First-principles data

crystal  symmetry  case  functional  remark  result
reaction TaHCp2(NH)* → TaCp2(NH)* + H* on N-terminated ε-TaN(10-11)  -  -  optB88-vdW//rev-vdW-DF2  the same calculation in rev-vdW-DF2 missed its lab check  activation energy from the adsorbed reactant 0.14 eV
CoSi$_{2}$ (cobalt silicide)  #225  free-standing 1.24 nm thick (100) film, 9 atomic layers, both faces Si-terminated, with 7.1 O atoms/nm² adsorbed in an ordered layer on the top face, 300 K, current along [011]  r²SCAN  not checked against measurements; magnetic here, unlike the bulk, perhaps spuriously  ballistic conductance per unit width at E − E$_{F}$ = -0.2 eV 9.77 G₀/nm; ballistic conductance per unit width at E − E$_{F}$ = -0.1 eV 9.54 G₀/nm; ballistic conductance per unit width at E − E$_{F}$ = +0.1 eV 8.43 G₀/nm; ballistic conductance per unit width at E − E$_{F}$ = +0.2 eV 8.02 G₀/nm
aqueous cleavage of the Si-O bond of Si(OH)3-OSO2OH (a cluster model of SiO2 in sulfuric acid) by H2PO4⁻  -  3 further explicit waters, etchant at 1 mol/L, associative path  ωB97M-V/SMD//B3LYP-D4  this method missed its lab check  ΔG of the reactant complex vs. separated reactants (25 °C) -63.5 kJ/mol; Gibbs free energy of the first transition state (Si-O bond formation) relative to the separated reactants at 25 °C -38.2 kJ/mol; G(adduct intermediate) − G(separated reactants) at 25 °C -53.0 kJ/mol; ΔG of TS2 vs. separated reactants (Si–O cleavage, 25 °C) -36.3 kJ/mol; free energy of the product complex with respect to the isolated reactants at 25 °C -87.5 kJ/mol
amorphous multicomponent oxide with In, Ga and Zn cations in a mole ratio of 2:1:3  -  H atom (of a hydroxyl; nearest O at 0.984 and 1.91 Å; its O has Zn at 2.10 Å (which has 4 O), In at 2.24 Å (6 O), In at 2.30 Å (6 O)) at interstitial H (charge +1; as a hydroxyl; nearest metals Zn at 2.4 Å, Zn at 2.4 Å, In at 2.5 Å, In at 2.6 Å and In at 2.7 Å)  r²SCAN  such values missed their lab check, which had only other elements; a learned potential made the glass  C_Q (e²qQ/h) of ²H 0.239 MHz; asymmetry parameter of the nuclear quadrupole interaction 0.07
otherwise clean Ge(001)-2×1, with one Ga atom as the first atom's partner in its dimer  -  reaction H* + H* → H2(g) (recombinative desorption) at neighbouring atoms of two dimers in one row (Ge-H and Ge-H), 2.56 nm² cell  transition-state theory on r²SCAN+rVV10  this method missed its lab check on barriers  log10 of the rate constant in s⁻¹ at 300 °C -0.1; log10 of the rate constant in s⁻¹ at 400 °C 1.9; log10 of the rate constant in s⁻¹ at 500 °C 3.4
amorphous ternary oxide containing gallium and zinc in a mole ratio of 1 to 5  -  O atom (bonded to 4 Zn; 3.34 Å from the defect) at an O vacancy holding one H (charge -1; as H on metal; the missing O was bonded to 1 Ga and 3 Zn; nearest metals Ga at 1.6 Å, Zn at 1.7 Å, Zn at 2.1 Å, Zn at 2.2 Å and Zn at 3.0 Å)  r²SCAN  such values missed their lab check; a learned potential made the glass; it may ionize in a larger cell; metals trap two of the electrons, and in HSE06 such forms are almost never as stable as charge +1  ¹⁷O quadrupolar coupling constant C_Q -1.24 MHz; asymmetry parameter of the nuclear quadrupole interaction 0.55
ZrB$_{2}$ (zirconium boride)  #191  Cr diffusion via vacancies, on Zr's site, paired with a vacancy of Zr  optB86b-vdW on r²SCAN geometries  -  magnetic moment of Cr in the lowest-energy state 1.40 Bohr magnetons
Ti(OiPr)4 adsorbed on Si0.5Ge0.5(100), with OH on each dimer's Si and H on its Ge, on alternate sides of the row  -  coverage 0.41 per nm², intact  HSE06-D3//r²SCAN+rVV10  not checked against measurements; one random arrangement of the alloy  E$_{ad}$ (negative values indicate attraction to the surface) -1.36 eV
wurtzite AlN alloyed with Ca and Ti at 8.33% and 8.33% of the cation sites, respectively  -  (0001) film at +1% biaxial strain, one quasi-random Al40Ca4Ti4N48 cell, uniform polarization reversal through the layered hexagonal structure  GGA-PBEsol  the same calculation in r2SCAN+rVV10 missed its lab check; real films switch at far lower fields  ideal coercive field from the steepest point of the switching energy profile, forward 24.8 MV/cm; intrinsic coercive field from the maximum slope of the switching path, backward 23.5 MV/cm
polar orthorhombic HfO$_{2}$ (space group Pca2_1) with 6.25% of the cations replaced by Y and 6.25% by Nb  -  (001) film at 0% biaxial strain, one quasi-random Hf28Y2Nb2O64 cell, uniform polarization reversal through the tetragonal structure  HSE06 on r²SCAN+rVV10 geometries  not checked against measurements  barrier height for polarization switching 61.8 meV per formula unit
(CH₃)₂NNH₂* dissociation into N(CH₃)₂* and NH₂* on I-precovered Mo(110) (5.3 I/nm²)  -  supercell area of 1.12 nm²  harmonic transition-state theory on RPBE//rev-vdW-DF2  the barrier may be too high, as the path starts above the reactants' lowest state; the layer rearranges into a higher form than its reference, and a lower one may exist; any barrier to entering the layer is left out; may be too fast, as any rise to the separated fragments isn't counted  log₁₀ of the reaction probability per gas-surface collision at 300 °C, without blocking by the layer -18.4
BeSe (beryllium selenide)  #216  in shear on (111) along [11-2], other stresses relaxed  HSE06 on r²SCAN geometries  on a coarse k-mesh that may miss the band edges  band gap at the r2SCAN maximum stress 1.33 eV
diamond cubic Si  #227  complex formed by a substitutional Pt dopant and a substitutional Bi dopant, charge 0, spin 1/2, about Cs symmetry, nucleus: Si with 3 Si at 2.32 to 2.35 Å and 1 Pt at 2.33 Å, 2.33 Å from the atom with the most spin  PBEsol on HSE06 geometries  the ground state is unsure  Voronoi atomic spin population ρ 0.048 electrons
amorphous ternary oxide containing gallium and zinc in a mole ratio of 2 to 1  -  Zn atom (bonded to 4 O; 3.61 Å from the defect) at an O vacancy (charge 0; the missing O was bonded to 2 Ga and 1 Zn; nearest metals Ga at 1.7 Å, Zn at 1.7 Å, Ga at 2.4 Å, Ga at 3.2 Å and Ga at 3.5 Å)  r²SCAN  such values missed their lab check; a learned potential made the glass  C_Q(⁶⁷Zn) -17.1 MHz; asymmetry parameter of the nuclear quadrupole interaction 0.55
hexagonal La$_{2}$O$_{3}$  #164  complex formed by O-site N and La-site Ge, charge +3, spin 1/2, on the O site with 4 La at a mean 2.39 Å, about C1 symmetry, nucleus: O with 5 La at 2.42 to 2.99 Å, 3.08 Å from the atom with the most spin  r²SCAN on HSE06 geometries  -  ¹⁷O quadrupole coupling constant 0.75 MHz; Voronoi atomic spin population ρ 0.036 electrons
interstitial O near the interface of Al2O3 on Ge(001)  -  1.5 Å into the Ge from interface 2, the lower (001) face of Ge against Al2O3, bonded to 2 Ge at charge 0, bonded to 1 Al + 2 Ge at charge -2, Fermi level at the VBM of Ge, against O2 molecules  r²SCAN  one site in one model; not checked against measurements  defect formation energy in charge state -2 -1.19 eV